Computed values

Within r²SCAN, CaAuAl6 (space group P4/mmm) is found to have a shear modulus μ of 46.4 GPa, an elastic modulus (E) of 117 GPa, a Poisson's ratio of 0.26, a ρ of 4.19 g/cm3, a bulk modulus under hydrostatic loading of 79.8 GPa and a universal anisotropic index of 0.31. FrSb2S4 (space group P-1) was studied in HSE, where its theoretical band gap equals 2.0 eV. Within r2SCAN+rVV10, KIr2O2Cl6 (space group Immm) is found to have a heat of formation of -1.0 eV per atom. C12H12F4O8Zn (space group P-1) was studied in r2SCAN+rVV10, where its principal EFG component Vzz at the Zn site equals -2.52 ×10²¹ V/m², its Zn quadrupolar asymmetry parameter ηQ equals 0.31, its magnitude of the Zn quadrupole coupling constant equals 7.44 MHz and its highest NQR transition frequency for Zn equals 2.19 MHz. Within r2SCAN+U+rVV10, Tl2Fe2Br7 (space group Cm) is found to have a principal EFG component Vzz at the Tl site of -6.06 ×10²¹ V/m² and a Tl quadrupolar asymmetry parameter ηQ of 0.54. LaMnC2 (space group Amm2) was studied in r²SCAN, where its mean La Bader volume equals 20.4 Å3, its mean Mn Bader volume equals 13.5 Å3 and its mean C Bader volume equals 12.3 Å3. Within r²SCAN, NbNi5Zn4 (space group P4/mmm) is found to have an Im ε_inter at ħω = 0.5 eV of 81, an Im ε_inter at ħω = 0.75 eV of 52, an Im ε_inter at ħω = 1 eV of 35, an Im ε_inter at ħω = 1.25 eV of 27, an Im ε_inter at ħω = 1.5 eV of 25 and an Im ε_inter at ħω = 2 eV of 17. Within r²SCAN, BaAu3GaAl (space group Cmcm) is found to have a bandwidth of hyperbolic dispersion of 0.00 eV and a mean ε2 over 800–2500 nm (interband only, no Drude term) of 30. Within r2SCAN+U, CsRbNpCl6 (space group P-31c) is found to have a V/N of 38 Å³/atom. Within r2SCAN + SOC, hafnium titanate (space group I41md) is found to have a spin-orbit-induced spin splitting in the valence band of 0.00 meV, a spin splitting of the conduction band of 16 meV and a conduction band spin splitting parameter αc of 0.16 eV Å. Within r²SCAN, Ca2Au3AlGe4 (space group P-4m2) is found to have a mean ε2 over 800–2500 nm (interband only, no Drude term) of 20. Li3Tl3CrBr8 (space group C2/m) was studied in r2SCAN+U+rVV10 shifted to the HSE06 gap, where its RI at 589 nm (along b) equals 2.04, its refractive index for 589 nm light polarised at an angle of 11° to the a-axis equals 2.07 and its RI at 589 nm (21° from the c axis) equals 2.16. Within r²SCAN, Zr6CO2N3 (space group C2/m) is found to have a V/N of 12 Å³/atom. Within r²SCAN, CaMgOS (space group Pca21) is found to have an average electron effective mass of 0.53 m_0. Within r2SCAN + SOC, C12H18O5 (space group Pc) is found to have a spin-orbit-induced spin splitting in the valence band of 0.00 meV and a spin splitting of the conduction band of 0.00 meV. Within r²SCAN, Y5Se4S (space group I4/mmm) is found to have a V/N of 23 Å³/atom. Within HSE, RaThBi2 (space group R-3m) is found to have a theoretical band gap of 0.3 eV. Sc4Zn3In (space group R-3m) was studied in r²SCAN, where its V/N equals 19 Å³/atom. Ca8PdGa2 (space group C2/m) was studied in r²SCAN, where its density of states at the Fermi level equals 0.72 per eV per atom. Within r²SCAN, CaLa2Ag (space group Immm) is found to have a reflectivity for light of wavelength 450 nm of 60 %, a reflectivity for light of wavelength 550 nm of 68 %, a reflectivity for light of wavelength 633 nm of 66 % and a reflectivity for light of wavelength 650 nm of 66 %. Within r²SCAN, Li4ZrF8 (space group Pnma) is found to have a per-atom electron population of the occupied Zr(4d) states of 1.5, a centre of gravity of the occupied Zr 4d states with respect to the top of the valence band of -2.83 eV, a per-atom electron population of the occupied F(2p) states of 5.7 and a centre of gravity of the occupied F 2p states with respect to the top of the valence band of -1.54 eV. La2PH3 (space group P-3m1) was studied in r²SCAN, where its in-plane (ab) electron effective mass equals 0.39 m_0 and its conduction-band effective mass along c equals 0.31 m_0. CaLaPd2Al4 (space group Amm2) was studied in r²SCAN, where its bandwidth of hyperbolic dispersion equals 0.00 eV and its mean ε2 over 800–2500 nm (interband only, no Drude term) equals 32. MnCu8Zn6 (space group R-3) was studied in r²SCAN, where its heat of formation equals 0.0 eV per atom.